ωB97X-D3(BJ) run on the reactant complex of the gas-phase ligand exchange TaH3Cl2 + BH3 → TaH4Cl + BH2Cl, singlet finished: length of the Ta–Cl bond that is cleaved in the reaction = 2.29 Å, Mayer bond order of the Ta–Cl bond broken in the reaction = 1.16, length of the B–H bond that is cleaved in the reaction = 1.27 Å, Mayer bond order of the B–H bond broken in the reaction = 0.63, Ta–H distance (bond formed in the reaction) = 2.01 Å, tantalum-hydrogen bond order from Mayer analysis for the bond that the reaction forms = 0.31